formula  functional  remark  result
Pt adatom at a close-packed Nb(110) step  RPBE  the same calculation in r2SCAN+rVV10 missed its lab check on barriers; the slab's magnetism may be an artefact  terrace hopping barrier, upper terrace 0.511 eV; hopping activation energy along the base of the step 0.503 eV; descent saddle-point energy for the hop mechanism, relative to the upper-edge adsorption site 0.906 eV; saddle-point energy for hopping down the step relative to the terrace-diffusion saddle point 0.523 eV; descent saddle-point energy for the exchange mechanism, relative to the upper-edge adsorption site 0.737 eV; Schwoebel barrier for exchange at the step edge (descent saddle less terrace saddle) 0.353 eV
single tantalum adatom at the B-type step edge, with its triangular microfacet, on hafnium (0001)  GGA-PBEsol  the same calculation in r2SCAN+rVV10 missed its lab check on barriers; the search for paths was incomplete; the adatom is metastable, as it's lower once it enters or rearranges the surface; a saddle lies slightly off the traced path; the saddle is unconfirmed  terrace hopping barrier, upper terrace 0.046 eV; saddle-point energy for hopping down the step relative to the terrace-diffusion saddle point 1.349 eV; Schwoebel barrier for exchange at the step edge (descent saddle less terrace saddle) -0.086 eV
single Bi adatom at an A step (with a square microfacet) of Pt(111)  RPBE  the same calculation in r2SCAN+rVV10 missed its lab check on barriers  terrace hopping barrier, upper terrace 0.212 eV; hopping activation energy along the base of the step 0.489 eV; descent saddle-point energy for the hop mechanism, relative to the upper-edge adsorption site 0.498 eV; saddle-point energy for hopping down the step relative to the terrace-diffusion saddle point 0.159 eV; descent saddle-point energy for the exchange mechanism, relative to the upper-edge adsorption site 0.532 eV; Schwoebel barrier for exchange at the step edge (descent saddle less terrace saddle) 0.192 eV
a single Ni adatom at a B step (with a triangular microfacet) of Ru(0001)  RPBE  the same calculation in r2SCAN+rVV10 missed its lab check on barriers  terrace hopping barrier, upper terrace 0.263 eV; hopping activation energy along the base of the step 0.456 eV; descent saddle-point energy for the hop mechanism, relative to the upper-edge adsorption site 0.464 eV; saddle-point energy for hopping down the step relative to the terrace-diffusion saddle point 0.300 eV; descent saddle-point energy for the exchange mechanism, relative to the upper-edge adsorption site 0.934 eV; Schwoebel barrier for exchange at the step edge (descent saddle less terrace saddle) 0.770 eV